Calculated properties

vdW-DF3-opt1 run on orthorhombic Mo₃Ag [Cmmm] finished: density of states within about 0.2 eV of the Fermi energy = 0.654 states/eV per atom, average electron speed at the Fermi level = 5.966 10⁵ m/s
OFR2 run on rhombohedral Y₃C [R-3c], keeping the Y₃O lattice finished: theoretical energy band gap = 0.00 eV
DFT (PBEsol) run on monoclinic In₂B₂PSbAs₂ [Pm] (remark: doubtful: the k-mesh, or the interpolation on it, may be too coarse) finished: lowest zone-center optical phonon frequency (negative if imaginary) = 51.69 1/cm
DFT (PBEsol) run on tetragonal CaZn₄S₅ [I-4m2] finished: static dielectric constant = 9.4